Computed values

| Crystal | System | Method | Remark | E_TS − E(separated reactants) [eV] | Change in transition-state energy due to the inhibitor (inhibited − uninhibited, most favorable site on each) [eV] | Reaction energy with the products still adsorbed, referenced to the separated reactants [eV] | Reaction energy from the separated reactants to the separated products [eV] |
|---|---|---|---|---|---|---|---|
| a-Al2O3 (7.2 OH/nm²) | reaction O-H* + ZnEt2 → O-ZnEt* + C2H6 (ZnEt2 = diethylzinc) at a full inhibitor layer of aniline (bound by aniline + OH* → C6H6N* + H2O; 4.5 per nm²), less one molecule per cell,, 1.11 nm² periodic slab model | optB88-vdW//r²SCAN+rVV10 | not checked against measurements; one patch of a glass that a learned potential made; the slab has a lower form | 0.28 | 0.91 | -1.36 | -1.52 |